crystal; case; theory; remark; longitudinal sound speed along c at open circuit [km/s]
calcium- and tin-codoped wurtzite GaN, with 25% and 25% of cation sites occupied, respectively; σ = 0, single SQS configuration, Ga24Ca12Sn12N48; r²SCAN+rVV10; "not checked against measurements; the gap is narrow, which makes responses unsure"; 6.50
wurtzite Al0.75Sc0.25N with Si on 6.25% of the cation sites and compensating vacancies on 2.08% of the cation sites; (0001) film at -3% biaxial strain, one quasi-random Al32Sc12Si3N48 cell; r²SCAN+rVV10; not checked against measurements; 9.84
Sc-doped wurtzite GaN with Sc on 8.33% of cation sites; (0001)-oriented film at -1% biaxial strain, single Ga44Sc4N48 special quasirandom structure; DFT (r2SCAN); not checked against measurements; 7.99
Gd-doped wurtzite GaN with Gd on 16.7% of cation sites; (0001)-oriented film at -1% biaxial strain, single Ga40Gd8N48 special quasirandom structure; r²SCAN+rVV10; not checked against measurements; 6.84
lithium- and phosphorus-codoped wurtzite AlN, with 16.7% and 16.7% of cation sites occupied, respectively; σ = 0, single SQS configuration, Al32Li8P8N48; r²SCAN+rVV10; -; 9.59
wurtzite GaN with Mg on 16.7% of the cation sites and Zr on 16.7% of the cation sites; (0001) film at -2% biaxial strain, one quasi-random Ga32Mg8Zr8N48 cell; DFT-PBEsol; not checked against measurements; 7.19
wurtzite GaN with Gd on 33.3% of the cation sites; (0001) film at -1% biaxial strain, one quasi-random Ga32Gd16N48 cell; DFT-PBEsol; not checked against measurements; 5.79
calcium- and titanium-codoped wurtzite AlN, with 16.7% and 16.7% of cation sites occupied, respectively; (0001)-oriented film at -3% biaxial strain, single Al32Ca8Ti8N48 special quasirandom structure; DFT-PBEsol; not checked against measurements; 9.25
Y-doped wurtzite AlN with Y on 16.7% of cation sites, confined to alternate (0001) planes; σ = 0, Al40Y8N48 supercell; hybrid DFT (HSE06); -; 9.38
wurtzite-phase GaN; (0001) film, equibiaxial strain +3% (tensile positive); DFT-PBEsol; not checked against measurements; 7.58
cation-deficient wurtzite Al0.75Sc0.25N with 2.08% of cation sites vacant to compensate Hf on 6.25% of cation sites; (0001)-oriented film at 0% biaxial strain, single Al32Sc12Hf3N48 special quasirandom structure; r²SCAN+rVV10; not checked against measurements; 8.34
beryllium- and tin-codoped wurtzite AlN, with 25% and 25% of cation sites occupied, respectively; σ = 0, single SQS configuration, Al24Be12Sn12N48; DFT (r2SCAN); -; 8.63
calcium- and silicon-codoped wurtzite AlN, with 8.33% and 8.33% of cation sites occupied, respectively; (0001)-oriented film at +3% biaxial strain, single Al40Ca4Si4N48 special quasirandom structure; DFT (r2SCAN); not checked against measurements; 9.92
Y-doped wurtzite GaN with Y on 8.33% of cation sites; (0001)-oriented film at -3% biaxial strain, single Ga44Y4N48 special quasirandom structure; DFT (r2SCAN); not checked against measurements; 7.92
wurtzite-phase ZnO; (0001) film, equibiaxial strain +2% (tensile positive); DFT (r2SCAN); not checked against measurements; 6.09
wurtzite AlN with Ca on 16.7% of the cation sites and Si on 16.7% of the cation sites; (0001) film at -3% biaxial strain, one quasi-random Al32Ca8Si8N48 cell; DFT-PBEsol; not checked against measurements; 9.97
cation-deficient wurtzite Al0.75Sc0.25N with 4.17% of cation sites vacant to compensate Hf on 12.5% of cation sites; σ = 0, single SQS configuration, Al28Sc12Hf6N48; hybrid DFT (HSE06); -; 7.50
sodium- and aluminum-codoped wurtzite ZnO, with 4.17% and 4.17% of cation sites occupied, respectively; σ = 0, single SQS configuration, Zn44Na2Al2O48; DFT (r2SCAN); not checked against measurements; 6.47
B-doped wurtzite GaN with B on 16.7% of cation sites; (0001)-oriented film at +1% biaxial strain, single Ga40B8N48 special quasirandom structure; DFT-PBEsol; "not checked against measurements; linear only in small strains"; 7.95
Zn/O co-substituted wurtzite Al0.75Sc0.25N (4.17% of cation sites Zn, 4.17% of anion sites O); σ = 0, single SQS configuration, Al34Sc12Zn2N46O2; r²SCAN+rVV10; -; 9.20
magnesium- and silicon-codoped wurtzite AlN, with 16.7% and 16.7% of cation sites occupied, respectively; (0001)-oriented film at -1% biaxial strain, single Al32Mg8Si8N48 special quasirandom structure; DFT-PBEsol; not checked against measurements; 10.63
cation-deficient wurtzite GaN with 6.25% of cation sites vacant to compensate Si on 18.8% of cation sites; σ = 0, single SQS configuration, Ga36Si9N48; DFT-PBEsol; not checked against measurements; 8.10
Fe-doped wurtzite GaN with Fe on 8.33% of cation sites; σ = 0, single SQS configuration, Ga44Fe4N48; hybrid DFT (HSE06); not checked against measurements; 8.08
Gd-doped wurtzite Ga0.75Sc0.25N with Gd on 12.5% of cation sites; σ = 0, single SQS configuration, Ga30Sc12Gd6N48; hybrid DFT (HSE06); not checked against measurements; 6.46